outward diffusion of S at the Rh(100) surface, 1.7 S atoms/nm², from its most stable site 2.15 to 4.3 Å deep to that on the surface
functional: r²SCAN+rVV10 + harmonic transition-state theory on rescaled rev-vdW-DF2 geometries and vibrations
remark: not checked against measurements; the saddle leads to a state with a displaced host atom
decimal logarithm of the rate constant k in reciprocal seconds at 200 °C: 9.3
decimal logarithm of the rate constant k in reciprocal seconds at 300 °C: 10.0
decimal logarithm of the rate constant k in reciprocal seconds at 400 °C: 10.5

zincblende aluminium antimonide, K interstitial (K_i)
functional: DD-RSH-CAM
remark: a lower state may be missing; this method missed its lab check
most positive stable charge state: 1 e
lowest stable defect charge state: 0.00 e

amorphous Ga2O3, Ga atom (neighbours O at 1.85, 1.87, 1.87 and 1.90 Å; nearest metal Ga at 2.97 Å; 2.41 Å from the defect) at interstitial H (charge +1; as a hydroxyl; nearest metals Ga at 2.4 Å, Ga at 2.7 Å, Ga at 3.1 Å, Ga at 3.3 Å and Ga at 3.3 Å)
functional: LAK on r²SCAN geometries
remark: such values missed their lab check; a learned potential made the glass
C_Q(⁷¹Ga): 5.9 MHz
electric field gradient asymmetry parameter: 0.35

monoclinic zirconium oxide, Cl–F defect pair (Cl_O–F_O), charge -1, spin 1/2, on the O site with 3 Zr at a mean 2.09 Å and the O site with 3 Zr at a mean 2.09 Å, about C1 symmetry, nucleus: Zr with 5 O at 2.11 to 2.27 Å, 1 F at 2.35 Å and 1 Cl at 2.41 Å, 4.52 Å from the atom with the most spin
functional: PBEsol on HSE06 geometries
remark: hardly checked against measurements for such a metal; this charge is never the stable one; much of the isotropic part may be the PAW potential's error; the isotropic part is numerically unsure by about 3 MHz; the orbital term is left out, and may be large; the isotropic part lacks core polarization
⁹¹Zr isotropic hyperfine coupling constant: -7.71 MHz

OH adlayer on the Al/Cu-terminated (101) surface of θ-CuAl2, cell cross-section 1.41 nm^2
functional: rev-vdW-DF2
remark: the surface itself rearranges
WF at 8.5 per nm²: 3.27 eV
average QTAIM (Bader) charge per adsorbate at 8.5 nm⁻²: -0.93 e

HfZrO4 in Pc, Mn on Hf's site, polar orthorhombic phase, Hf and Zr in alternate (001) planes, charge -1, spin 2, about C1 symmetry, nucleus: O with 1 Mn at 1.97 Å, 1 Hf at 2.07 Å and 1 Zr at 2.20 Å, 1.97 Å from the atom with the most spin
functional: PBEsol on HSE06 geometries
remark: the sign means little, as η is near 1
electric quadrupole interaction constant eQV_zz/h of O-17: -3.11 MHz

additional C atom in a-Ru37Ta37N26, in one cell, at the highest saddle of the easiest endless path, with nearby atoms Ru 1.85, Ru 1.87, Ta 2.30, Ta 2.50, Ta 2.51 Å away, without zero-point energy
functional: PBEsol on rescaled r²SCAN geometries
remark: not checked against measurements; a cell of the glass isn't fully settled; the settled glass's own saddles weren't calculated, which makes the barrier unsure; for H in metallic glasses such barriers are mostly above the measured ones; a learned potential made the glass
permeation activation energy per atom relative to diamond: 1.47 eV
energy barrier to diffusion E_diff: 2.15 eV

OH-terminated α-cristobalite SiO2(101) with 4.9 OH nm⁻² as single silanols, reaction O-GaCl2* + H2O → O-GaCl(OH)* + HCl (co-reactant's ligand exchange; following O-H* + GaCl3 → O-GaCl2* + HCl; the grafted Ga is bonded to one O and one OH of the surface), slab area 1.63 nm² per cell
functional: transition-state theory on r²SCAN+rVV10
remark: this method missed its lab check on barriers; a higher saddle may lie on the way
log10 reaction rate (s⁻¹ per free site, from the gas, 1 Torr, 200 °C): -2.6
log10 reaction rate (s⁻¹ per free site, from the gas, 1 Torr, 300 °C): -1.8
log10 reaction rate (s⁻¹ per free site, from the gas, 1 Torr, 400 °C): -1.3
log10(k_f/s⁻¹) at 100 °C starting from the adsorbed pre-reaction complex: -5.3
log10(k_f/s⁻¹) at 200 °C starting from the adsorbed pre-reaction complex: -1.5
log10(k_f/s⁻¹) at 300 °C starting from the adsorbed pre-reaction complex: 1.0

a-InZnO (In:Zn = 1:5), H atom (neighbours Zn at 1.61 Å (which has 3 O), Zn at 1.66 Å (3 O); nearest O at 2.27 and 2.67 Å) at interstitial H (charge -1; as H on metal; nearest metals Zn at 1.6 Å, Zn at 1.7 Å, Zn at 2.4 Å, Zn at 2.5 Å and In at 3.1 Å)
functional: LAK on r²SCAN geometries
remark: such values missed their lab check, which had only other elements; a learned potential made the glass; usually not the lowest form at this charge
nuclear quadrupole coupling constant C_Q of ²H: 0.074 MHz
electric field gradient asymmetry parameter: 0.50

m-hafnium dioxide, La–Cu defect pair (La_Hf–Cu_i), charge 0, atom: Hf with 7 O at 2.02 to 2.26 Å and 1 Cu at 2.50 Å, 2.5 Å from the defect
functional: r2SCAN
QTAIM atomic charge of Hf in the ground state: 2.57 e
Δq_Bader(Hf) relative to the pristine bulk: -0.09 e

a-InGaO (In:Ga = 2:1), O atom (bonded to 3 In; 3.99 Å from the defect) at an O vacancy holding two H (charge +2; as one H on metal and a hydroxyl; the missing O was bonded to 1 In and 2 Ga; nearest metals Ga at 2.0 Å, Ga at 2.1 Å, In at 2.4 Å, In at 3.0 Å and Ga at 3.7 Å)
functional: r2SCAN
remark: such values missed their lab check; a learned potential made the glass
electric quadrupole coupling constant C_Q of the O-17 nucleus: 4.34 MHz
electric field gradient asymmetry parameter: 0.35

alpha-Al₂O₃, Bi substituting for Al, charge -1, spin 1/2, about C3 symmetry, nucleus: Al with 6 O at 1.88 to 1.99 Å, 3.2 Å from the atom with the most spin
functional: HSE06
²⁷Al nuclear quadrupole coupling constant (NQCC): 2.25 MHz
asymmetry parameter η: 0.00
site spin magnetisation (Voronoi-cell integration): 0.030 electrons
atomic p spin population ρ_p (PAW sphere): 0.001 electrons
d-orbital spin population in the atom's PAW sphere: 0.002 electrons

bare NiSi(010), in the setting Pnma, whose b is the shortest axis, F atom (bonded to Ta, and to Si of the surface) of intact adsorbed TaF5, coverage 0.89 per nm²
functional: r²SCAN ΔSCF on r²SCAN+rVV10 geometries
remark: its lab check passed, but had no case like this; the thin slab distorts; the surface is metastable, as it has a lower form; partly dissociated, with a bond stretched by over 18%; at best metastable, as a reacted form is lower
F 1s core-level binding energy relative to E_F (calibrated against one experimental peak): 686.11 eV

quartz-type germanium oxide, Mg replacing Ge (Mg_Ge)
functional: DD-RSH-CAM
zero-phonon transition energy for electron capture by the q = 0 defect: 4.34 eV
d_FC (electron capture, initial charge state 0): 1.52 eV
mean energy of the phonons coupled to electron capture by a center of charge 0: 67 meV
lower bound on the Huang–Rhys factor S for electron capture in charge state 0: 22.6
classical energy barrier to non-radiative electron capture by the defect in charge state 0: 1.31 eV
emission maximum assuming radiative electron capture by a center of charge 0: 2.82 eV

reaction Co(EtCp)2(g) + 28 H2O(g) → Co(s) + 14 CO2(g) + 37 H2(g)
functional: rev-vdW-DF2
remark: this method missed its lab check, putting depositions too far uphill
electronic energy change of the reaction, ΔE: 13.23 eV
free energy change of the reaction at 200 °C, 1 bar of each gas: -4.39 eV
free energy change of the reaction at 300 °C, 1 bar of each gas: -6.70 eV
free energy change of the reaction at 400 °C, 1 bar of each gas: -9.11 eV

magnesia in #225, Ga–Ti defect pair (Ga_Mg–Ti_Mg), charge 0, spin 1/2, about C2v symmetry, nucleus: Mg with 6 O at 2.01 to 2.12 Å, 5.0 Å from the atom with the most spin, mean of 2 alike
functional: HSE06
remark: this charge is never the stable one; the isotropic part lacks core polarization
isotropic hyperfine constant a(²⁵Mg): 0.88 MHz
²⁵Mg axial hyperfine parameter b (A∥ = a + 2b): -0.04 MHz